DFT results

With PBEsol on HSE06 geometries, we obtain for Y on Zr's site in ZrSiO4 (space group I41/amd) (charge 0, spin 1/2, about C1 symmetry, nucleus: Zr with 8 O at 2.06 to 2.31 Å, 2.13 Å from the atom with the most spin) (remark: the defect's images may have set the spin's place; the isotropic part lacks core polarization) an axial ⁹¹Zr hyperfine coupling b (A∥ = a + 2b) of 0.36 MHz.
With r2SCAN on HSE06 geometries, we obtain for a pair made of an Al dopant on a Zr site and an Al dopant on a Zr site in ordered Hf0.5Zr0.5O2 (space group Pc, No. 7) (polar orthorhombic phase, Hf and Zr in alternate (001) planes, charge -1, spin 1/2, about C1 symmetry, nucleus: Zr with 7 O at 2.04 to 2.32 Å, 3.55 Å from the atom with the most spin) (remark: this charge is never the stable one; the isotropic part lacks core polarization; in a test radical the isotropic part was over 25% off the all-electron value) an axial ⁹¹Zr hyperfine coupling b (A∥ = a + 2b) of -0.55 MHz.
With HSE06, we obtain for a pair made of a Sn dopant on a Si site and a Zr dopant on a Si site in alpha-quartz SiO2 (charge +1, spin 1/2, about C1 symmetry, nucleus: Zr with 6 O at 1.89 to 2.74 Å, part of the defect, 2.33 Å from the atom with the most spin) (remark: the isotropic part lacks core polarization) an axial ⁹¹Zr hyperfine coupling b (A∥ = a + 2b) of 0.20 MHz.
With r2SCAN on HSE06 geometries, we obtain for a pair made of an Al dopant on a Zr site and a Ga dopant on a Zr site in monoclinic ZrO2 (charge -1, spin 1/2, about C1 symmetry, nucleus: Zr with 7 O at 2.05 to 2.28 Å, 3.44 Å from the atom with the most spin) (remark: this charge is never the stable one; the isotropic part lacks core polarization; in a test radical the isotropic part was over 25% off the all-electron value) an axial ⁹¹Zr hyperfine coupling b (A∥ = a + 2b) of -0.29 MHz.
With DD-PBE0 on HSE06 geometries, we obtain for Zn on Al's site next to Zr on Al's site in alpha-Al2O3 (space group R-3c) (charge -1, spin 1/2, about C1 symmetry, nucleus: Zr with 6 O at 1.96 to 2.23 Å, part of the defect and with the most spin) (remark: hardly checked against measurements for such a metal; the orbital term is left out, and may be large; the isotropic part lacks core polarization) an axial ⁹¹Zr hyperfine coupling b (A∥ = a + 2b) of 26.8 MHz.
With DD-PBE0 on HSE06 geometries, we obtain for a pair made of a Zr dopant on an Al site and a native N interstitial in wurtzite AlN (charge +1, spin 1/2, about C1 symmetry, nucleus: Zr with 6 N at 2.03 to 2.66 Å, part of the defect, 2.06 Å from the atom with the most spin) (remark: the isotropic part lacks core polarization) an axial ⁹¹Zr hyperfine coupling b (A∥ = a + 2b) of -2.43 MHz.